{"formula": "K₂NpBr₂Cl₄", "sg": "C2/m, monoclinic", "xc": "r²SCAN+rVV10 shifted to the HSE06 gap", "static refractive index n(0)": 1.73, "ion-clamped dielectric constant": 3.00, "n at 589 nm": 1.77, "optical anisotropy Δn in the long-wavelength limit": 0.042, "optical anisotropy Δn (589 nm)": 0.050, "νd": 31}
{"formula": "tricalcium diantimonide", "sg": "Pnma, orthorhombic", "xc": "r²SCAN+rVV10", "c-axis hole mass mh,c [m0]": 0.99, "hole mass along the a-axis [m0]": 2.2, "b-axis hole mass mh,b [m0]": 3.6}
{"formula": "Hf₃IrCu₂", "sg": "P3̄m1, trigonal", "xc": "DFT-r2SCAN", "plasma frequency ωp [eV]": 3.00, "√⟨v_F²⟩ [×10⁵ m/s]": 2.83, "interconnect figure of merit ρλ [×10⁻¹⁶ Ω m²]": 17.3, "plasma frequency along the direction where it is lowest [eV]": 2.83, "maximum plasma frequency [eV]": 3.33, "ρ0λ along the best axis [×10⁻¹⁶ Ω m²]": 14.2}
{"formula": "(NH4)2FeF5·H2O", "sg": "Pbcn", "xc": "DFT-HSE06", "computed band gap [eV]": 5.14}